## oxygen interstitial close to the amorphous ZrO2/amorphous Al2O3 interface, a-ZrO2, 4.3 Å from interface 1, bonding 1 O + 2 Zr (charge +2) / 3 Zr (charge -2)
HSE06 results
remark: one site in one model; includes a wider rearrangement of the stack; the defect moves or rebonds away from this site; its depth differs with its charge; this method missed its lab check
transition level above valence band of amorphous ZrO2 (+2/0): 1.05 eV
transition level below conduction band of amorphous ZrO2 (+2/0): 4.02 eV
transition level above valence band of amorphous Al2O3 (+2/0): 1.07 eV
transition level below conduction band of amorphous Al2O3 (+2/0): 4.36 eV